At the r2SCAN+rVV10 level, C9H7N3OS in P-1, no. 2 shows a C 2p electron count per atom (filled states) of 2.6, an occupied C 2p band centre relative to the VBM of -5.30 eV, a H 1s electron count per atom (filled states) of 0.6, an occupied H 1s band centre relative to the VBM of -6.55 eV, an O 2p electron count per atom (filled states) of 4.7 and an occupied O 2p band centre relative to the VBM of -3.33 eV.
According to DFT (r2SCAN), Ba3Pb2B3O9Cl in C222_1, no. 20 has a Ba 5p electron count per atom (filled states) of 5.9, an occupied Ba 5p band centre relative to the VBM of -11.27 eV, a Pb 6s electron count per atom (filled states) of 1.8, an occupied Pb 6s band centre relative to the VBM of -5.68 eV, a Pb 6p electron count per atom (filled states) of 1.0 and an occupied Pb 6p band centre relative to the VBM of -3.21 eV.
At the DFT (r2SCAN) level, CaNb3O6 (calcium niobium oxide) in Immm, no. 71 shows a Nb 4d electron count per atom (filled states) of 3.1, an occupied Nb 4d band centre relative to the VBM of -4.99 eV, an O 2p electron count per atom (filled states) of 4.9 and an occupied O 2p band centre relative to the VBM of -6.00 eV.
According to DFT (r2SCAN), intermetallic Mg2HfAu3 in P4/mmm, no. 123 has a Hf 5d electron count per atom (filled states) of 3.2, an occupied Hf 5d band center relative to the Fermi level of -2.69 eV, an Au 5d electron count per atom (filled states) of 9.7 and an occupied Au 5d band center relative to the Fermi level of -5.18 eV.
At the r2SCAN+rVV10 level, La2PdAgSb4 (lanthanum palladium silver antimonide) in P-4m2, no. 115 shows a La 5d electron count per atom (filled states) of 2.2, an occupied La 5d band center relative to the Fermi level of -2.42 eV, a La 4f electron count per atom (filled states) of 0.2, an occupied La 4f band center relative to the Fermi level of -1.47 eV, a Pd 4d electron count per atom (filled states) of 9.4 and an occupied Pd 4d band center relative to the Fermi level of -2.71 eV.
At the DFT (r2SCAN) level, intermetallic Pd8Zn2In in C2/m, no. 12 shows a Pd 4d electron count per atom (filled states) of 9.4, an occupied Pd 4d band center relative to the Fermi level of -2.59 eV, a Zn 3d electron count per atom (filled states) of 10, an occupied Zn 3d band center relative to the Fermi level of -7.08 eV, an In 5s electron count per atom (filled states) of 1.1 and an occupied In 5s band center relative to the Fermi level of -6.30 eV.
At the DFT (r2SCAN) level, intermetallic Sc5Ni4Au in P4/mmm, no. 123 shows a Sc 3d electron count per atom (filled states) of 1.9, an occupied Sc 3d band center relative to the Fermi level of -2.19 eV, a Ni 3d electron count per atom (filled states) of 8.9, an occupied Ni 3d band center relative to the Fermi level of -2.12 eV, an Au 5d electron count per atom (filled states) of 9.6 and an occupied Au 5d band center relative to the Fermi level of -5.32 eV.
At the r2SCAN+rVV10 level, C8H10CdCl2N4 in Pc, no. 7 shows a H 1s electron count per atom (filled states) of 0.7, an occupied H 1s band centre relative to the VBM of -5.71 eV, a Cl 3p electron count per atom (filled states) of 5.7 and an occupied Cl 3p band centre relative to the VBM of -1.18 eV.
At the DFT (r2SCAN) level, metascolecite (CaAl2Si3O10·2H2O) shows an O 2p electron count per atom (filled states) of 5.2 and an occupied O 2p band centre relative to the VBM of -2.46 eV.
At the r2SCAN+rVV10 level, C8H20I4N2Pb in P2_1/c, no. 14 shows a Pb 6p electron count per atom (filled states) of 1.6, an occupied Pb 6p band centre relative to the VBM of -3.19 eV, a C 2p electron count per atom (filled states) of 2.9, an occupied C 2p band centre relative to the VBM of -4.75 eV, an I 5p electron count per atom (filled states) of 5.5 and an occupied I 5p band centre relative to the VBM of -1.24 eV.
According to DFT (r2SCAN), Pd2Ni2TiZrHfAs4 in Pm, no. 6 has a Ni 3d electron count per atom (filled states) of 8.9, an occupied Ni 3d band center relative to the Fermi level of -2.24 eV, a Pd 4d electron count per atom (filled states) of 9.2, an occupied Pd 4d band center relative to the Fermi level of -3.70 eV, an As 4s electron count per atom (filled states) of 1.6 and an occupied As 4s band center relative to the Fermi level of -12.17 eV.
At the DFT (r2SCAN) level, Y2Fe6Co6P7 (yttrium iron cobalt phosphide) in P-6, no. 174 shows an Y 4d electron count per atom (filled states) of 2.4, an occupied Y 4d band center relative to the Fermi level of -3.56 eV, a Fe 3d electron count per atom (filled states) of 6.9, an occupied Fe 3d band center relative to the Fermi level of -2.41 eV, a Co 3d electron count per atom (filled states) of 8.0 and an occupied Co 3d band center relative to the Fermi level of -2.13 eV.